Computed values

SrCa<sub>5</sub>S<sub>6</sub> (No. 12) by r2SCAN => hole mass (along b) 0.89 m_e, hole mass (across that direction) 0.90 m_e
C<sub>6</sub>H<sub>3</sub>O<sub>2</sub>NCl<sub>2</sub> (No. 2) by r2SCAN+rVV10 => hole mass (at 7° from [1−1−1]) 3.2 m_e, hole mass (at 18° from [11−1]) 7.0 m_e, hole mass (at 15° from [1−11]) 31 m_e
C<sub>10</sub>H<sub>6</sub>N<sub>2</sub>O<sub>4</sub> (No. 15) by r2SCAN+rVV10 => hole mass (at 6° from [10−1]) 9.0 m_e, hole mass (along b) 12 m_e, hole mass (at 23° from [101]) 49 m_e
CsMoO<sub>2</sub>(NO<sub>3</sub>)<sub>3</sub> (No. 5) by r2SCAN => hole mass (along b) 27 m_e
C<sub>16</sub>H<sub>12</sub>CdN<sub>2</sub>O<sub>8</sub> (No. 13) by r2SCAN+rVV10 => hole mass (along b) 9.5 m_e, hole mass (at 4° from the normal to the bc plane) 25 m_e
α-caesium molybdate (No. 62) by r2SCAN => hole mass (along a) 6.8 m_e, hole mass (along b) 20 m_e
Li<sub>4</sub>MnFeO<sub>6</sub> (No. 5) by r2SCAN+U => hole mass (along b) 1.9 m_e, hole mass (at 16° from the normal to the ab plane) 2.3 m_e, hole mass (at 16° from a) 37 m_e
MgB<sub>2</sub>H<sub>6</sub> (No. 1) by r2SCAN => hole mass (at 8° from c) 25 m_e